Computed values

According to PBEsol, the Mo(Ge) defect in rutile GeO2 (space group P42/mnm, no. 136) (on 1 of 16 sublattice sites) has a computed electronic gap between occupied and empty levels of 0.000 eV.